Simulation summary

| Compound | Symmetry | System | Theory | Result |
|---|---|---|---|---|
| NiCu5 | C2/m, monoclinic | (100) surface, thickness t = 18.4 Å | r²SCAN | density of states within about 0.2 eV of the Fermi level 0.451 states/eV per atom |
| LaCoSi | P4/nmm | - | GGA-PBEsol | density of states within about 0.2 eV of the Fermi level 0.508 states/eV per atom; spin polarisation near the Fermi level 36.65 %; largest spin moment on one atom 0.360 μB |